Computed values

[SevenNet-l3i5 (machine-learned potential)] SrCaPd4Sn2 [P-6m2], Ga_Sn center, 1 out of 8: energy of substitution = 0.13 eV
[MS-B86bl] ordered Cs0.25Rb0.75Se3 [P1] (remark: doubtful: it includes the strain energy of another functional's geometry): ΔE_mix vs. P-1 CsSe3 and P-1 RbSe3 = 1.463 meV/atom
[r2SCAN+SOC] TiSnPtS6 [Cm], nanosheet, 2 monolayers: computed direct band gap = 1.095 eV
[DFT-HSE06] Ga2Al3P3Sb2 [Cm], Mg substituting for Ga (site 1 of 2), 1 in 6 (remark: doubtful: it includes the strain energy of another functional's geometry): energy of substitution = 0.23 eV
[DFT-PBEsol] (110)-oriented Mn2Ni4Zn3 surface [C2/m], 9.9 Å thin film: net magnetic moment μ = 0.91 Bohr magnetons per atom
[DFT-r2SCAN] (100)-oriented Pt8Al surface [I4/mmm], 8.3 Å thin film: near-Fermi-level density of states (DOS, window half-width ≈ 0.2 eV) = 1.125 states/eV per atom
[DFT-r2SCAN] Ti2RuZn [P4/mmm], Al_Zn center, 1 out of 8: a-axis lattice constant = 3.089 Å, cell parameter along the c axis = 6.235 Å, ⟨dNN⟩ (dopant site, 8-fold coordination) = 2.742 Å, volumetric strain based on volume per atom = 0.312 %
[DFT (LDA)] Li2PdBr6 [P-31m], nanosheet, thickness 1 layer: electron affinity (EA) = 5.82 eV
[HSEsol+SOC] AgBi2O3F [P21/m]: computed energy band gap = 2.59 eV
[DFT-r2SCAN] TiNb2Mo3 [Cmm2], V_Mo^{0} center (next to 8 Mo), 24-atom supercell, referenced to the pure elements: formation energy E_f = 3.67 eV
[rev-vdW-DF2] YScIrNi [F-43m], (110) surface, 11.6 Å film: near-Fermi-level density of states (DOS, window half-width ≈ 0.2 eV) = 0.608 states/eV per atom
[DFT-PBEsol] chalcopyrite CdGeP2, Te_P center, 1 out of 16: energy of substitution = 0.95 eV
[vdW-DF2] (010)-oriented In3Al2P3Sb2 surface [Cm], 6.3 Å thin film: electron affinity (EA) = 4.86 eV
[GAM] Ni4Pd3Al [Fmmm] (remark: doubtful): near-Fermi-level density of states (DOS, window half-width ≈ 0.4 eV) = 1.160 states/eV per atom
[DFT (LDA)] BaSr2CaSb2O [I4mm]: ΔEf = -1.72 eV/atom
[DFT-PBEsol] (100)-oriented ScW surface [P4/nmm], 11.2 Å thin film: near-Fermi-level density of states (DOS, window half-width ≈ 0.2 eV) = 1.261 states/eV per atom
[DFT-r2SCAN] YPd2Ge2 [I4/mmm]: computed energy band gap = 0.00 eV
[r2SCAN+D3(BJ)] (100)-oriented PdZrAs2 surface [P4/nmm], 9.7 Å thin film: near-Fermi-level density of states (DOS, window half-width ≈ 0.2 eV) = 0.524 states/eV per atom
[DFT-r2SCAN] Fe5Co4Ni [P4/m], (110) surface, 8.8 Å film: average distance from each atom to its closest neighbor = 2.399 Å, z_max − z_min of the slab's atomic positions = 7.885 Å, min. internuclear distance = 2.343 Å
[DFT (LDA)] In2Ga5As6Sb [Imm2], V_As^{0} center (site 6 of 6), 28-atom supercell (remark: doubtful): net spin magnetisation per cell = 0.277 μB, max. atomic spin moment ms = 0.045 μB
[rev-vdW-DF2] (100)-oriented Ba4SbTe2Br surface [I4/mmm], 6.9 Å thin film: electron affinity (EA) = 2.55 eV
[PET-OMat-S (machine-learned potential)] In2Pd4SnSbBi2 [Cm]: Hill-averaged shear modulus GH = 21.64 GPa, Young's modulus (Voigt–Reuss–Hill average) = 59.51 GPa, max. Γ phonon freq. (computed cell) = 174.4 cm^-1, ΔE_mix vs. C2/m InPd2SnBi and C2/m InPd2SbBi = 3.952 meV/atom, polycrystalline Poisson's ratio ν (Hill average) = 0.375, polycrystalline longitudinal elastic wave velocity vl = 3.392 km s⁻¹
[DFT-HSE06] Hf3TiIr2Al16 [I4mm]: near-Fermi-level density of states (DOS, window half-width ≈ 0.4 eV) = 0.313 states/eV per atom, ΔE_mix vs. P4/mmm Hf2IrAl8 and P4/mmm Ti2IrAl8 = 2.342 meV/atom
[HISS] (100)-oriented Mg2CdZn2Se5 surface [I-4m2], 8.2 Å thin film: electron affinity (EA) = 3.50 eV